crystal	space group	method	ΔEf [eV/atom]
Cs2CdPdCl6	I4/mmm, tetragonal	r2SCAN+rVV10	-1.61
LiPuClF4	C2/m, monoclinic	DFT (r2SCAN)	-3.37
TaRhGa	P-62m	DFT (r2SCAN)	-0.57
Cu2ICl3	Pm, monoclinic	r2SCAN+rVV10	-0.62
Heusler ScPd2In	-	DFT (r2SCAN)	-0.88
PrCo4B4	P42/n, tetragonal	DFT (r2SCAN)	-0.37
C11H11ClO3	P21, monoclinic	r2SCAN+rVV10	-0.21
Zn2Mn2Nb2O9	P-3c1, trigonal	r2SCAN+U	-2.42
ScCoAl4	Cmcm	DFT (r2SCAN)	-0.44
Ba2Pd5In3	Ibam, orthorhombic	DFT (r2SCAN)	-0.63
Sc3Zn3Ga2	Cmcm	DFT (r2SCAN)	-0.50
ZrNi6Zn6	Immm	DFT (r2SCAN)	-0.25
Sr2Pd21As6	Fm-3m	DFT (r2SCAN)	-0.48
cubic perovskite CsEuF3	-	DFT (r2SCAN)	-3.58
KRuH2Br8	C2/m, monoclinic	r2SCAN+rVV10	-0.55
CeTm4N5	I4/m, tetragonal	DFT (r2SCAN)	-2.02
La2PtAu3Ga4	P-4m2, tetragonal	DFT (r2SCAN)	-0.82
CoRhSb2	Pnnm	DFT (r2SCAN)	-0.25
C20H30Cl2MnN8O4	P-1, triclinic	r2SCAN+rVV10	-0.19
Na2BaAl4Si4O16	Iba2	DFT (r2SCAN)	-3.13
LaPuN2I	P21/m, monoclinic	DFT (r2SCAN)	-1.68
CaLaMg2	P4/mmm, tetragonal	DFT (r2SCAN)	-0.10
La2TeS	R-3m, rhombohedral	r2SCAN+rVV10	-2.15
LiCaPdF6	P42nm, tetragonal	DFT (r2SCAN)	-2.73
Zr7Ru3	P63mc, hexagonal	DFT (r2SCAN)	-0.34
CoV3Sb2(PO4)6	P1, triclinic	r2SCAN+U	-2.28
Li5AuO4	C2/m	DFT (r2SCAN)	-1.66
YAg5S4	Immm	DFT (r2SCAN)	-0.64
RaBPO5	P3221, trigonal	DFT (r2SCAN)	-2.87
ZnIn2Bi	P4/mmm, tetragonal	r2SCAN+rVV10	0.12
LaCuSn	F-43m, cubic	DFT (r2SCAN)	-0.66
K4CrPu3S8	R-3m	r2SCAN+rVV10	-1.75